Simulation summary

With r²SCAN, we obtain for the (010) surface of ScCoP (Pnma) (9.3 Å film) a mean distance to the closest neighbouring atom of 2.354 Å, a vertical distance between the film's topmost and bottommost nuclei of 7.618 Å and a shortest interatomic distance of 2.137 Å.
With r²SCAN, we obtain for PtZr3N(110) surface (Cmcm) (9.6 Å film) a mean distance to the closest neighbouring atom of 2.306 Å, a vertical distance between the film's topmost and bottommost nuclei of 8.519 Å and a shortest interatomic distance of 2.066 Å.